DFT results

compound; system; method; remark; reactive chemisorption energy, gas-phase reference (negative = exothermic) [eV]
SiH2/a-Al2O3 with 7.2 surface OH groups per nm²; coverage 0.90 per nm², reacted: SiOH3 (with OH from the surface, on Al); ωB97M-V//r2SCAN+rVV10; "not checked against measurements; one small patch, and a learned potential made the glass; the surface is metastable, as it has a lower form; other products may be lower"; -2.11
Si(100)-(2×1) with one OH and one H on each dimer (OH all on the same side of the row) and adsorbed SiH3; coverage 0.85 per nm², reacted: SiOH4 (with OH from the surface, unbound); rev-vdW-DF2//r2SCAN+rVV10; "not checked against measurements; other products may be lower"; -1.03
CF2 adsorbed on low-cristobalite SiO2(101) with a surface Si–CH3 density of 4.9 nm⁻²; coverage 0.61 per nm², reacted: CHF2 (with H from the surface, on C); rev-vdW-DF2//r2SCAN+rVV10; "not checked against measurements; other products may be lower"; -2.68
H2 adsorbed on bare Ti(0001); coverage 0.84 per nm², reacted: split into 2 × H (on Ti), 1 H-H bond opened; r2SCAN+rVV10; "this method missed its lab check; the slab's magnetism is unchecked; the slab's magnetism is probably much exaggerated; other products may be lower"; -2.22
atomic N adsorbed on diamond(100)-(2×1), with one H on each dimer atom; coverage 0.99 per nm², reacted: NH (with H from the surface, on C); rev-vdW-DF2//r2SCAN+rVV10; "not checked against measurements; other products may be lower"; -3.25
RuCp2 adsorbed on bare TiN(111), ending in Ti; coverage 1.08 per nm², reacted: split into RuC10H8 (on Ti) and 2 × H (on Ti), 2 Ru-C and 2 C-H bonds opened; vdW-DF2; "the same calculation in r2SCAN+rVV10 missed its lab check; other products may be lower"; -5.47
WCl6 on a distorted clean cubic TaN(100) surface; coverage 0.65 per nm², reacted: split into WCl3 (on N and Ta) and 3 × Cl (on Ta), 3 W-Cl bonds opened; r2SCAN+rVV10; "this method missed its lab check; the thin slab distorts; the surface is metastable, as it has a lower form; other products may be lower"; -8.53
SiMe3Cl adsorbed on fluorinated bixbyite In2O3(111), with 3.4 bridging F per nm²; coverage 0.56 per nm², reacted: split into SiC3H9F (with F from the surface, unbound) and Cl (on In), 1 Si-Cl bond opened; HSE06-D3//r2SCAN+rVV10; "not checked against measurements; other products may be lower"; -2.11